DFT results

formula & symmetry & case & theory & result \\
\hline
BaB12H12 & P31c & electrons & r2SCAN+SOC & Seebeck coefficient at 300 K (doping 1e+18 per cm³) -470 μV/K; Seebeck coefficient at 300 K (doping 1e+19 per cm³) -280 μV/K; Seebeck coefficient at 300 K (doping 1e+20 per cm³) -143 μV/K; Seebeck coefficient at 300 K (doping 1e+21 per cm³) -102 μV/K \\
Ni$_{2}$ScSbO$_{6}$ & R3 & temp. 300 K & r2SCAN+U & cubic forces at classical thermal displacements percent of harmonic 14; four phonon percent of heat carrying phonons scattering 3; tunnelling percent of conductivity 2 \\
indium niobium fluoride InNbF$_{6}$ & R$\bar{3}$ & - & r2SCAN & formation energy -3.00 eV/atom \\
strontium gold fluoride Sr$_{2}$AuF$_{6}$ & Cmce & - & r2SCAN & vibrational free energy (50 K) 39 meV/atom; vibrational free energy (100 K) 36 meV/atom; vibrational free energy (200 K) 20 meV/atom; vibrational free energy (298 K) -6 meV/atom; vibrational free energy (600 K) -127 meV/atom; vibrational free energy (1000 K) -346 meV/atom \\